First-principles data

| Compound | Case | Method | Remark | d_min(Cl–Mg), q = +2 [angstrom] |
|---|---|---|---|---|
| MgO | Cl interstitial | DD-RSH-CAM | the guest may have taken a host atom's site; this charge state isn't settled | 2.32 |